Simulation summary

hydroxylated α-Al2O3(0001) termination with 15.3 μ-OH/nm², Cl atom (in Cl3W; bonded to W; accepting an H bond from O; one of 3 alike) of the adsorbed product of the step O-H* + O-WCl4* → (O)2WCl3* + HCl (earlier: WCl5 binds at O-H and loses Cl as HCl), at a coverage of 0.73/nm² by r2SCAN on r2SCAN+rVV10 geometries (remark: the product may have lower forms) → Bader charge on Cl in the ground state -0.62 e, spread of the Cl 2p3/2 initial-state shifts across like atoms (highest minus lowest) 0.63 eV
bare Ru(0001), Br atom (bonded to Si) of intact adsorbed SiBr4, coverage 0.99 per nm² by PBEsol ΔSCF on r2SCAN+rVV10 geometries (remark: its lab check passed, but had no case like this; at best metastable, as a reacted form is lower; a charge-transfer final state, so the main line may lie higher) → Br 3d5/2 BE (vs. E_F, one-point calibration to experiment) 69.89 eV
NH3* + F* → NH2* + HF* over Si/Ti-terminated C54-TiSi2(131), axes labelled so that a < b < c by harmonic transition-state theory on RPBE//rev-vdW-DF2 → log10(k_f/s⁻¹) at 200 °C, per site at unit coverages -5.9, log10(k_f/s⁻¹) at 300 °C, per site at unit coverages -2.5, log10(k_f/s⁻¹) at 400 °C, per site at unit coverages -0.2, log10 of the reverse rate constant in s⁻¹ at 300 °C, per site at unit coverages 12.5
ordered Hf0.5Zr0.5O2 (space group Pc), vacant hafnium site (Vac_Hf), total spin moment of 0 μB in the 0 charge state and 1 μB in the -1 charge state by DFT-HSE06 (remark: the same atoms are lower as another defect; a lower electronic state was found; such values missed their lab check) → reorganization energy in charge state 0, from the optimized geometry of charge state -1 2.39 eV, reorganization energy in charge state -1, from the optimized geometry of charge state 0 4.00 eV
rutile GeO2, defect pair of an aluminum atom occupying a germanium lattice site and an aluminum atom occupying a germanium lattice site (Al_Ge–Al_Ge), charge -1, spin 1/2, about Cs symmetry, nucleus: Ge with 6 O at 1.84 to 1.97 Å, 1.97 Å from the atom with the most spin by DD-PBE0 on HSE06 geometries → ⁷³Ge NQCC (eQV_zz/h) 22.6 MHz, local spin population from Voronoi analysis -0.008 electrons
perovskite BaZrO3 with 2 Zr replaced by Sn in a supercell of 8 formula units, single quasirandom configuration, fully relaxed at zero pressure by HSE06 on r2SCAN+rVV10 geometries (remark: not checked against measurements) → ΔE vs. 0.75 BaZrO3 (perovskite) + 0.25 BaSnO3 (perovskite) -38.8 meV per formula unit
the reaction AlH2(iPr-amd)* → AlH2* + iPr-amd* on Al/Cu-terminated η2-CuAl(001) (axes b < c < a), iPr-amd: N,N'-diisopropylacetamidinate by RPBE//rev-vdW-DF2 (remark: the barrier may be too low, as DFT didn't follow the whole path) → forward barrier E_a,fwd, referenced to the adsorbed reactant 0.97 eV, TS energy vs. gas-phase reactant 0.48 eV
cubic Y2O3 (space group Ia-3), zirconium atom occupying an yttrium lattice site (Zr_Y), 6-coordinate Y site, mean Y–O bond length 2.28 Å, spin-only moments 1 μB (charge 0) and 0 μB (charge -1), charge -1 in a higher-lying local minimum by DFT-HSE06 (remark: a lower electronic state was found; the host also self-traps holes; such energies were too low in their lab check) → vertical photoluminescence energy for hole capture at charge -1 4.35 eV
bare β-Ga2O3(010), surface O atom (bonded to 2 Ga, and to Si of the adsorbate; 0.9 Å above the adsorbate-free surface's top heavy atom) beside reacted SiHMe3 (split into C3H9Si (on O) and H (on Ga)), coverage 0.73 per nm² by r2SCAN+rVV10 (remark: the surface is metastable, as it has a lower form; other products may be lower) → d_min(O–Ga) 1.92 Å, O-Ga bond length (max) 1.97 Å, O–Si bond length to the adsorbate 1.70 Å
the aqueous reaction HF + [SiF3(OAl(OH)3)]⁻ → SiF4 + [Al(OH)4]⁻, undissociated molecules at 1 mol/L in pure water, no explicit solvent by DLPNO-CCSD(T)/CBS//B3LYP-D4 plus ωB97M-V/SMD solvation (remark: checked against only a few measurements; the continuum hydrates HF too weakly; continuum solvation is poor at so high a charge) → reaction free energy at 25 °C 28.3 kJ/mol
HfSiO4 (space group I41/amd), B on Si's site next to F on O's site, charge -1, spin 1/2, about Cs symmetry, nucleus: B with 3 O at 1.44 to 1.46 Å, part of the defect and with the most spin by r2SCAN on HSE06 geometries (remark: this charge is never the stable one; in a test radical the isotropic part was over 25% off the all-electron value) → a_iso(¹¹B) 202 MHz, A_dip(¹¹B) (A∥ = A_iso + 2A_dip) 27.2 MHz
amorphous mixed oxide of indium, gallium and zinc in the atomic proportions 1:3:6, O atom (neighbours Ga at 1.83 Å (which has 4 O), Ga at 1.84 Å (4 O), Zn at 1.99 Å (4 O)), sample 7, generated by quenching, no defect introduced, smeared by 1 eV, energy axis anchored to the peak position measured for ZnO by LAK with a full core hole on r2SCAN geometries (remark: not checked against measurements; a learned potential made the glass) → oxygen K-edge photoabsorption cross section at peak 1 of 2 1.28 Mb, O K-edge absorption cross section at the 2nd of 2 peaks 0.87 Mb
amorphous gallium zinc oxide with an atomic Ga:Zn ratio of 5:1, O atom (bonded to 4 Ga; to 3 Ga without the defect; 2.53 Å from the defect) at an O vacancy with one H 2.4 Å away (charge -1; as H on metal; the missing O was bonded to 3 Ga; the metals nearest to the vacant site are Ga at 1.5 Å, Ga at 1.7 Å, Ga at 2.1 Å, Ga at 3.1 Å and Zn at 3.4 Å) by DFT-r2SCAN (remark: not checked against measurements; a learned potential made the glass; metals trap two of the electrons; without the cell's charged background, about 0.2 eV higher per unit of positive charge; with the core hole its sign may differ) → O 1s BE shift (initial state only) vs. mean O BE of the defect-free film -0.14 eV, initial-state O 1s core-level binding energy shift relative to the same atom in the defect-free structure -0.07 eV
luzonite Ga0.75Al0.25As, chlorine atom occupying an arsenic lattice site (Cl_As), ordered alloy by r2SCAN with HSE06 band edges → highest thermodynamically stable charge state 2 e, minimum stable charge state 0.00 e
Ti-doped GaN (P63mc, 2.78% of Ga sites substituted, 1.2×10²¹ cm⁻³), neutral dopants repeated periodically, r2SCAN lattice constants of the undoped host, site symmetry m (C_s), SOC neglected by HSE06 on r2SCAN geometries (remark: not checked against measurements; another form is close in energy, and other methods may prefer it) → Ti-projected weight of the conduction-band edge 0.3 %, exchange splitting of the conduction band minimum (minority minus majority spin) 0.007 eV
Si(100)-(2×1):H, one H per surface dimer atom, reaction Si-H* + NiCp2 → Si-Ni(C5H5)* + CpH (ligand exchange on a hydrogen-ended surface), surface supercell of 1.18 nm² by RPBE//r2SCAN+rVV10 (remark: not checked against measurements; a spin crossing wasn't calculated; includes a rearrangement after desorption; its electronic state is in doubt) → overall barrier height, largest energy difference between any state and a later, higher one, counting desorption 1.38 eV
single N atom on suspended graphene containing a 21.8° pentagon-heptagon tilt grain boundary, translocation transition state by rev-vdW-DF2 on r2SCAN+rVV10 geometries (remark: bonds of the sheet break open) → magnetic moment from the integrated net spin density 0.66 Bohr magnetons
amorphous mixed oxide of indium, gallium and zinc in the atomic proportions 1:4:1, O atom (bonded to 1 In and 2 Ga; 3.91 Å from the defect) at interstitial H (charge -1; as H on metal; nearest metals Ga at 1.7 Å, Ga at 1.8 Å, Ga at 2.7 Å, Ga at 2.9 Å and Zn at 3.2 Å) by LAK on r2SCAN geometries (remark: such values missed their lab check; a learned potential made the glass; usually not the lowest form at this charge) → ¹⁷O C_Q 4.18 MHz
an O vacancy near the interface of amorphous HfO2 on amorphous Al2O3, 1.9 Å into the amorphous Al2O3 from interface 1 by DFT-r2SCAN (remark: one site in one model; a metastable level in HSE06; a lower structure may be missing; the same calculation in HSE06 missed its lab check) → ε(+2/+1) − E_VBM, a-HfO2 3.45 eV
dissociation of adsorbed CH3OH to adsorbed CH3 and OH on the Rh(211) surface with CH2CHCH2 preadsorbed at a coverage of 2.8 nm⁻², A = 1.07 nm² by harmonic transition-state theory on r2SCAN+rVV10//rev-vdW-DF2 (remark: the same calculation in rev-vdW-DF2 missed its lab check on clean surfaces' barriers; the slab's lower magnetic state isn't used) → log10 of the rate constant of the forward reaction in s⁻¹ at 200 °C -5.7, log10 of the rate constant of the forward reaction in s⁻¹ at 300 °C -2.4, log10 of the rate constant of the forward reaction in s⁻¹ at 400 °C -0.1, log10 of the reverse rate constant in s⁻¹ at 300 °C, per site at unit coverages -7.3, log₁₀ of the reaction probability per gas-surface collision at 300 °C, without blocking by the layer -12.3
wurtzite AlN (space group P63mc), defect pair of a scandium atom occupying an aluminum lattice site and hydrogen in an interstitial position (Sc_Al–H_i), spin state with total moment 0 μB for defect charge +1 and 1 μB for defect charge 0, metastable form of the defect at charge 0 by DFT-HSE06 (remark: one charge is never the lowest (negative U); the carrier changes its orbital on the way; from an extrapolated curve; such barriers missed their lab check, and real ones can be far lower) → electron capture barrier E_b (classical, CCD, initial charge state q = +1) 0.01 eV
W (space group Pm-3n), Fe_i diffusion by optB86b-vdW on r2SCAN geometries (remark: not checked against measurements) → solution energy at the highest saddle point, relative to bulk Fe 5.19 eV
fluorinated (110) face of rutile-phase SnO2 carrying 9.3 fluorine atoms per square nanometer, reaction Sn(SCH3)3* + F* → Sn vacancy + SnF(SCH3)3(g) at a top Sn atom (originally bonded to 5 O and 1 F), cell area 1.29 nm² by RPBE//r2SCAN+rVV10 (remark: not checked against measurements; a state may be metastable; sensitive to the slab's thickness) → E_des(etch product) 0.82 eV
Ga/Gd co-substituted AlN in the layered hexagonal phase, kept flat, with cation-site fractions of 8.33% and 8.33%, respectively, fully relaxed, single Al40Ga4Gd4N48 SQS by r2SCAN+rVV10 (remark: not checked against measurements) → energy relative to the wurtzite phase 264.4 meV per formula unit
gas-phase dissociation AlCl2(iPr-amd)⁻ → AlCl(iPr-amd)⁻ + Cl, iPr-amd: N,N'-diisopropylacetamidinato by ωB97M-V//ωB97X-D3(BJ) (remark: not checked against measurements; the ion is at best metastable; a dipole-bound anion wouldn't show in this basis) → dissociation energy at 0 K 4.38 eV
amorphous mixed oxide of indium, gallium and zinc in the atomic proportions 2:3:1, Ga atom (bonded to 4 O; to 5 O without the defect; 3.89 Å from the defect) at an O vacancy holding two H (charge 0; as two H on metals; the missing O was bonded to 2 In and 2 Ga; nearest metals Ga at 2.2 Å, In at 2.3 Å, In at 2.4 Å, Ga at 2.5 Å and In at 3.4 Å) by HSE06 on r2SCAN geometries (remark: such values missed their lab check; a learned potential made the glass) → ⁷¹Ga quadrupolar coupling constant C_Q 28.3 MHz
Zr_Ti in Ti(0001) (site depth 2.2 Å) by rev-vdW-DF2 (remark: magnetic, but relaxed without spin) → z(Zr) − z(top atoms of clean surface) -2.04 Å, deviation of the zirconium atom from the regular lattice position 0.12 Å, shortest Zr–Ti distance 2.82 Å, QTAIM charge of Zr -0.10 e, maximum host-atom displacement 0.19 Å
monoclinic HfO2, defect pair of a carbon atom occupying an oxygen lattice site and a lanthanum atom occupying a hafnium lattice site (C_O–La_Hf), 3-coordinate O site, mean O–Hf bond length 2.08 Å, spin-only moments 1 μB (charge +2) and 2 μB (charge +1), charge +2 in a higher-lying local minimum by DD-r2SCAN (remark: it has rearranged away from the named sites; one charge is never the lowest (negative U); the host also self-traps holes; such barriers missed their lab check, and real ones can be far lower) → nonradiative hole capture barrier in the Marcus approximation, charge state +1 before capture 0.25 eV
wurtzite InN (space group P63mc), lanthanum atom occupying an indium lattice site (La_In), defect charge q = 0, n_def = 1 × 10^20 cm^-3, orientation-averaged by r2SCAN + T-matrix and Boltzmann transport (remark: this method missed its lab check) → drop in κ_lat at T = 300 K 43 %, 300 K thermal resistivity rise due to defects 6.3 m K/kW
α-AlF3(01-12) at its fivefold site, ligand transfer F* + SiCl4 → Cl* + SiFCl3, which hands Cl to a top Al atom (originally bonded to 5 F; already with 1 Cl in place of as many F), 1.92 nm² cell by rev-vdW-DF2//r2SCAN+rVV10 (remark: not checked against measurements) → relative energy of the most stable bound configuration found, referenced to the separated reactants -1.02 eV
bare WC(0001), ending in W, ordered monolayer of the carboxylic acid C19H38O2 (R-COOH → RCOO* + ½ H2, R = octadecyl), packing density 4.55 molecules/nm², 1 per supercell by optB88-vdW on rev-vdW-DF2 geometries (remark: this kind of calculation missed its lab check; such changes were mostly too negative; noisy by about 0.05 eV; a carboxylate has bent over, and binds through its carbon too) → work function shift relative to the uncoated surface -0.52 eV
adatom on Mo(110), added Mo atom (originally bonded to 4 Mo) carrying 3 acac, cell area 1.75 nm² by r2SCAN+rVV10 (remark: a state may be metastable) → residual coordination number of the Mo atom to the surface 4